Crystal; Symmetry; Case; Theory; Remark; Result
sapphire (aluminum oxide); -; Ga-for-Al substitution paired with a H interstitial defect (Ga_Al–H_i), charge -1, C3 symmetry, local vibrational mode: the 2nd highest of 2, a bend or wag of H across its bonds to Ga and Al, 2-fold degenerate; RPBE at r2SCAN's lattice; -; harmonic frequency 1256 1/cm
neutral K atom interacting with a neutral La atom in vacuum; -; positive sign corresponds to δ+ on La, lowest electronic state obtained; scalar-relativistic r2SCAN; -; "electric dipole moment at an internuclear distance of 0.25 Å 1.28 D; electric dipole moment at an internuclear distance of 0.3 Å 0.79 D; electric dipole moment at an internuclear distance of 0.35 Å -0.52 D; electric dipole moment at an internuclear distance of 0.4 Å -3.80 D; electric dipole moment at an internuclear distance of 0.45 Å -1.33 D; electric dipole moment at an internuclear distance of 0.5 Å -1.08 D"
Al(acac)I2 adsorbed on Al-terminated θ-CuAl2(001); -; acac: acetylacetonate; optB88-vdW//rev-vdW-DF2; "the same calculation in rev-vdW-DF2 missed its lab check; an adsorbate has partly split"; "surface binding energy of the adsorbate, E_b (negative if bound) -2.47 eV; E_f [Al(s)/CH4(g)/H2O(g)/HI(g)/H2(g) references] -1.45 eV"
AlH2Cl adsorbed on the (110) facet of Al3Ta with Al as the terminating layer; -; -; rev-vdW-DF2; this method missed its lab check on binding energies; "ΔG_ads (harmonic approximation, 200 °C, 10 Pa) -0.80 eV; ΔG_ads (harmonic approximation, 300 °C, 10 Pa) -0.54 eV; ΔG_ads (harmonic approximation, 400 °C, 10 Pa) -0.28 eV"
Ruddlesden-Popper phase Sr2TiO4 with 2 Hf substituted for Ti in a cell of 4 formula units; -; lowest arrangement found, stress-free, space group P21/c, the ideal Ruddlesden-Popper cell's axes a ≤ b, single domain at 0 K and fixed strain; DFT (LDA); the same calculation in r2SCAN+rVV10 missed its lab check; "large-signal permittivity along b over ±1 MV/cm 34.3; change in polarization along b on applying 1 MV/cm 2.95 μC/cm2; stored energy density at 1 MV/cm along the b axis 1.48 J/cm³"
unsupported (110) nanosheet comprising 6 cationic layers of t-ZrO2 (P42/nmc); -; orientation referred to a 3.6 Å × 3.6 Å × 5.2 Å cell, in-plane strain ε_xx = ε_yy = -1.5%, uncovered faces; r2SCAN on r2SCAN+rVV10 geometries; not checked against measurements; excess energy of the equally strained parent bulk over the zero-strain bulk monoclinic polymorph (P21/c) 109.1 meV per cation
Y-doped wurtzite GaN with Y on 16.7% of cation sites; -; (0001) film, biaxial strain ε = -1%, one quasi-random cation arrangement in a Ga40Y8N48 cell; DFT-r2SCAN; the same calculation in r2SCAN+rVV10 missed its lab check; "optical dielectric constant normal to the c-axis 5.69; ε∞ (E ∥ c) 5.84"
cubic diamond (carbon); -; substitutional manganese impurity, charge +1, 2 unpaired electrons; DFT-HSE06; from a small supercell, whose images affect the defect strongly; "separation between the manganese atom and each of its 4 nearest carbon atoms 1.76 Å; Mn–C bond-stretching force constant (4 nearest C neighbours) 27.8 eV/Å²"
lithium tantalate; R3c; structure type LiNbO3, tensile axis ∥ [0001], other σ_ij = 0; DFT-PBEsol; -; "true stress σ at a tensile strain of 1% 2.23 GPa; true stress σ at a tensile strain of 2.5% 5.56 GPa; true stress σ at a tensile strain of 5% 11.1 GPa; true stress σ at a tensile strain of 7.5% 16.2 GPa; true stress σ at a tensile strain of 10% 20.8 GPa; true stress σ at a tensile strain of 12.5% 24.9 GPa"
gaseous RhOBr; -; name: bromooxorhodium; PBE0-D3(BJ)//ωB97X-D3(BJ); not checked against measurements; "vertical IE 9.76 eV; EA (vertical) 2.35 eV; adiabatic electron affinity (AEA) 2.92 eV; vertical detachment energy of the anion 3.22 eV"
silicon; Fd-3m; recoil event initiated on the silicon sublattice, primary knock-on atom with 4 bonds to Si, given 11.9 eV of kinetic energy along [0.69 1 -0.38], 54° from head-on with a bonded neighbor, aimed 1.2 Å wide of the Si atom 4.3 Å ahead, one 144-atom simulation at 0 K; r2SCAN molecular dynamics; -; "time at which the potential energy reaches its maximum 100.4 fs; PKA displacement at the potential energy maximum 3.83 Å; minimum Si–Si pair separation r_min attained in the simulation box 2.02 Å"
a single Rh adatom at an A step (with a square microfacet), with Sn in every second site of its edge, of Rh(111); -; -; RPBE; "the same calculation in r2SCAN+rVV10 missed its lab check on metal adatoms; the added element's arrangement is assumed"; E_ads at the step foot (vs. free atom, negative = bound) -4.612 eV
breakdown of IrH(PF3)4 already adsorbed on iridium (111) into IrH(PF3)3* and PF3*; -; -; harmonic transition-state theory on r2SCAN+rVV10//rev-vdW-DF2; "the same calculation in rev-vdW-DF2 missed its lab check on barriers; no saddle, as the path falls straight to the products; further bonds break past the saddle"; "log10 of the forward rate constant in s⁻¹ at 200 °C 13.0; log10 of the forward rate constant in s⁻¹ at 300 °C 13.1; log10 of the forward rate constant in s⁻¹ at 400 °C 13.0; log10 k_b (s⁻¹ per site, unit coverages) at 300 °C -20.3; log10 of the reactive sticking coefficient at 300 °C 0.0"
(0001) face of beta-Si3N4 carrying 6.0 NH2 and 6.0 NH groups per square nanometer; -; etch step (*N)2(*NH)SiBr + HF(g) → (*N)2(*NH)SiF + HBr(g) (HF replacing Br), computational cell spanning 1.50 nm² in the surface plane; r2SCAN+rVV10; charges from the smooth valence density; "Bader charge of the reacting Si atom at the transition state 2.95 e; Bader charge of the reacting Br atom at the transition state -0.72 e; Bader charge of the reacting F atom at the transition state -0.82 e; Bader charge of the reacting H atom at the transition state 0.71 e"
monoclinic hafnia; P21/c; Mo-for-Hf substitution (Mo_Hf), total spin moment of 0 μB in the +2 charge state and 1 μB in the +1 charge state; HISS + one-dimensional multiphonon theory with HSE06 coupling; "the host also self-traps holes; other routes probably dominate; depends on where the coupling is taken; such values missed their lab check badly, and real capture can be far faster"; direct nonradiative multiphonon hole capture cross section at T = 300 K, initial charge state +1 2.6e-23 cm²
3C-SiC (F-43m) with Sb on 6.25% of the Si sites (3.0×10²¹ cm⁻³); -; periodic array of neutral dopants, at the undoped r2SCAN lattice, no spin-orbit coupling; LAK on r2SCAN geometries; the same calculation in HSE06 missed its lab check; calculated dopant-induced band-gap change ΔE_g between host-derived band edges -0.124 eV